amorphous InGaZnO4 generated with a cooling rate of 3 K/ps, O atom (bonded to 2 In, 1 Ga and 1 Zn at 1.85 to 2.22 Å), pristine structure from quench run 4 / HSE06 on r2SCAN geometries (remark: such values missed their lab check; a learned potential made the glass) / ¹⁷O quadrupole coupling C_Q (eQV_zz/h) -2.63 MHz